Calculated properties

crystal & space group & case & functional & remark & result \\
\hline
W6PCl17 & C2 & (100) surface plane, outermost layer Cl, subsurface 3 Cl & r2SCAN+U+rVV10 & - & sphere-integrated magnetic moment of the topmost tungsten atoms 1.09 μB \\
RuAgO3 & R-3 & (01-12) surface plane, outermost layer O, subsurface O & DFT (r2SCAN) & - & sphere-integrated magnetic moment of the topmost ruthenium atoms 0.33 μB \\
FeNi3 & P63/mmc & (10-10) surface, ending in 2 Ni over FeNi & DFT (r2SCAN) & - & sphere-integrated magnetic moment of the topmost nickel atoms 0.86 μB; sphere-integrated magnetic moment of the topmost iron atoms 3.17 μB \\
Ti3Se4 & P6_3/m & (11-20) surface plane, outermost layer a half layer of Se, subsurface Ti & DFT (r2SCAN) & - & sphere-integrated magnetic moment of the topmost titanium atoms 0.63 μB \\
GaCo5Mn4 & P4/mmm & (001) surface plane, outermost layer a half layer of Ga, subsurface Co & DFT (r2SCAN) & - & sphere-integrated magnetic moment of the topmost cobalt atoms 1.82 μB; sphere-integrated magnetic moment of the topmost manganese atoms 3.30 μB \\
BaTm2CoO5 & Pnma & (001) surface, ending in Co over 2 O & r2SCAN+U & 4f moments left out & sphere-integrated magnetic moment of the topmost cobalt atoms 2.31 μB \\
HfMnSi & Pnma & (001) surface, ending in Mn over Si & DFT (r2SCAN) & - & sphere-integrated magnetic moment of the topmost manganese atoms 4.07 μB \\
molysite (iron trichloride) & R-3 & (10-17) surface plane, outermost layer Cl, subsurface Fe & r2SCAN+U+rVV10 & - & sphere-integrated magnetic moment of the topmost iron atoms 3.85 μB \\
CsCl-type IrTi & - & (111) surface plane, outermost layer a half layer of Ir, subsurface Ti & DFT (r2SCAN) & - & sphere-integrated magnetic moment of the topmost iridium atoms 0.00 μB \\
europium(III) tungstate & C2/c & (010) surface plane, outermost layer 4 O, subsurface 2 O & DFT (r2SCAN) & - & sphere-integrated magnetic moment of the topmost europium atoms 5.95 μB \\
V6PtGa & Pm-3 & (110) surface, ending in half a plane of V over 2 V and PtGa & DFT (r2SCAN) & - & sphere-integrated magnetic moment of the topmost vanadium atoms 1.38 μB \\
FeCo3S4 & P-43m & (100) surface plane, outermost layer a half layer of Co, subsurface 2 S & DFT (r2SCAN) & - & sphere-integrated magnetic moment of the topmost cobalt atoms 2.02 μB; sphere-integrated magnetic moment of the topmost iron atoms 2.94 μB \\
nickel phosphorus triselenide & C2/m & (131) surface plane, outermost layer P, subsurface Ni2Se6 & r2SCAN+rVV10 & - & sphere-integrated magnetic moment of the topmost nickel atoms 0.74 μB \\
Ga2NiCe & Cmmm & (131) surface plane, outermost layer Ni, subsurface Ga & DFT (r2SCAN) & - & sphere-integrated magnetic moment of the topmost cerium atoms 1.01 μB \\
nickel(II) selenite & Pnma & (100) surface plane, outermost layer 2 O, subsurface O & r2SCAN+U & - & sphere-integrated magnetic moment of the topmost nickel atoms 1.67 μB \\
Sn4RhCoCa2 & Amm2 & (010) surface plane, outermost layer Sn4RhCoCa2, subsurface Sn4RhCoCa2 & DFT (r2SCAN) & - & sphere-integrated magnetic moment of the topmost cobalt atoms 1.58 μB \\
Nb2CuLaO7Br & P4/mmm & (001) surface plane, outermost layer a half layer of CuBr, subsurface O & DFT (r2SCAN) & - & sphere-integrated magnetic moment of the topmost copper atoms 0.60 μB \\
HfGd2O5 & Cmcm & (110) surface plane, outermost layer 3 O, subsurface Hf & DFT (r2SCAN) & - & sphere-integrated magnetic moment of the topmost gadolinium atoms 6.81 μB \\
WLuO4 & P2/c & (001) surface plane, outermost layer a half layer of O, subsurface a half layer of O and O & r2SCAN+U & - & sphere-integrated magnetic moment of the topmost tungsten atoms 0.32 μB \\
B2 CoTi & Pm-3m & (100) surface plane, outermost layer a half layer of Co, subsurface Ti & DFT (r2SCAN) & - & sphere-integrated magnetic moment of the topmost cobalt atoms 1.24 μB \\
Mn2Sc & Cmcm & (010) surface plane, outermost layer Mn, subsurface 2 Sc & DFT (r2SCAN) & - & sphere-integrated magnetic moment of the topmost manganese atoms 4.04 μB \\
6H-Ir2FeBa3O9 & - & (0001) surface plane, outermost layer a half layer of Fe, subsurface 3 O & DFT (r2SCAN) & - & sphere-integrated magnetic moment of the topmost iron atoms 3.26 μB; sphere-integrated magnetic moment of the topmost iridium atoms 0.69 μB \\
Heusler AlHfCo2 & - & (110) surface plane, outermost layer AlHfCo2, subsurface AlHfCo2 & DFT (r2SCAN) & - & sphere-integrated magnetic moment of the topmost cobalt atoms 1.35 μB \\
Mn2CrSbO6 & P21/c & (101) surface, ending in O over O, O and Mn2CrSb & r2SCAN+U & - & sphere-integrated magnetic moment of the topmost manganese atoms 3.19 μB; sphere-integrated magnetic moment of the topmost chromium atoms 2.28 μB \\
ordered Fe3Ge0.5Si0.5 & P4/mmm & (101) surface plane, outermost layer a half layer of Fe, subsurface 2 Fe and GeSi & DFT (r2SCAN) & - & sphere-integrated magnetic moment of the topmost iron atoms 2.88 μB \\
MnSrF6 & R-3m & (10-10) surface plane, outermost layer F, subsurface 2 F and SrMn & r2SCAN+U & - & sphere-integrated magnetic moment of the topmost manganese atoms 2.49 μB \\
C4H14MnN8O6 & P-1 & (121) surface plane, outermost layer H, subsurface H, O, H and CHNO2 & r2SCAN+rVV10 & - & sphere-integrated magnetic moment of the topmost manganese atoms 4.15 μB \\
rock-salt europium sulphide & - & (111) surface plane, outermost layer a half layer of Eu, subsurface S & r2SCAN+rVV10 & - & sphere-integrated magnetic moment of the topmost europium atoms 6.81 μB \\
NiVSi & Pnma & (210) surface plane, outermost layer Si, subsurface V & DFT (r2SCAN) & - & sphere-integrated magnetic moment of the topmost vanadium atoms 1.69 μB \\
GdNaO2 & I4_1/amd & (101) surface plane, outermost layer Na, subsurface O & DFT (r2SCAN) & - & sphere-integrated magnetic moment of the topmost gadolinium atoms 6.79 μB \\
Al2GaCo & Cmcm & (001) surface plane, outermost layer Al, subsurface CoGa & DFT (r2SCAN) & - & sphere-integrated magnetic moment of the topmost cobalt atoms 0.64 μB \\
RhMgLa2O6 & P2_1/c & (111) surface plane, outermost layer 4 O, subsurface O & DFT (r2SCAN) & - & sphere-integrated magnetic moment of the topmost rhodium atoms 0.52 μB \\